DFT results

crystal & case & functional & remark & surface density of contacts between the film's H and the electrode's W [per nm²] & closest H(film)···W(electrode) contact [Å] & average H(film)–W(electrode) bond length [Å] & surface density of contacts between the film's O and the electrode's W [per nm²] & closest O(film)···W(electrode) contact [Å] & average O(film)–W(electrode) bond length [Å] \\
\hline
a shorted capacitor of polar (Pca21) ZrO2 (001) between W(110) electrodes & 8 cation planes thick, bcc W strained to fit the film, abrupt single-domain model, polarization counted from cubic fluorite, with 1/2 H added for each outermost cation at its top interface, polarized away from the top interface, at the interface that the polarization points away from & r²SCAN+rVV10 & not checked against measurements & 7.5 & 1.78 & 1.95 & 17.5 & 2.03 & 2.16 \\